Calculations on the recoil ejection of OH from the surface of amorphous HfO2 with 6.7 OH per nm² (6.675 eV center-of-mass recoil of OH along the outward normal, with its O atom 0.54 Å below the highest atom and 1 O-Hf bond to the substrate, cell area 1.19 nm², T = 0 K, one trajectory) with r²SCAN molecular dynamics (remark: a learned potential made the glass) yield a strongest force attracting the OH species back towards the surface of 2.80 eV/Å, a height gain of the OH at peak restoring force of 0.80 Å, an ejection angle from the surface normal as the OH clears the surface of 18 °, a lateral center-of-mass kinetic energy of OH upon detachment from the surface of 0.13 eV, a rovibrational kinetic energy of OH as it clears the surface of 0.01 eV and a kinetic energy of the substrate when the OH group clears the surface of 0.18 eV.